Simulation summary

| Crystal | Space group | System | Method | Remark | Substitution energy [eV] |
|---|---|---|---|---|---|
| orthorhombic MgSiN₂ | Pna2₁ | vanadium incorporated on the Si sublattice, on 1 of 8 sublattice sites | MACE-MPA-0+D3(BJ) (machine-learned potential) | - | 1.9 |
| Ga₅AlAs₂Sb₄ | Pmm2 | Bi(Sb) defect (site 4 of 4), on 1 of 8 sublattice sites | r²SCAN+rVV10 | - | 0.6 |
| TiCoSi | P31m | Lu substituting for Ti, 1 in 9 | PET-OMat-S (machine-learned potential) | - | 0.7 |
| CoSn₂ | I4/mcm | Sc(Co) defect, on 1 of 8 sublattice sites | r2SCAN meta-GGA | - | -0.6 |
| Y₂IrGa₃ | P6₃/mmc | Ge(Ga) defect, on 1 of 18 sublattice sites | HSE06 hybrid DFT | doubtful: it includes the strain energy of another functional's geometry | 0.5 |
| TaIr₂Cu | P4/mmm | Mo(Ta) defect, on 1 of 8 sublattice sites | r2SCAN meta-GGA | - | 2.2 |
| WSTe | - | Mo(W) defect (6-fold site) in a sheet, on 1 of 12 sublattice sites | r²SCAN+D3(BJ) | - | -0.4 |
| Cd₅HgTe₆ | P1 | Mn(Cd) defect (site 4 of 5), on 1 of 10 sublattice sites | DFT (PBEsol) | - | 1.0 |